{"compound": "ZrCp(NMe2)3 adsorbed on hydroxylated monoclinic ZrO2(-111), with 4.5 bridging OH per nm²", "system": "coverage 0.75 per nm², intact", "method": "r2SCAN+rVV10", "remark": "partly dissociated, with a bond stretched by over 18%; a bond of the surface opens", "largest change in d(Zr–C) from the free to the adsorbed molecule [Å]": 1.508, "largest change in d(Zr–N) from the free to the adsorbed molecule [Å]": 0.178, "largest change in d(C–N) from the free to the adsorbed molecule [Å]": 0.036}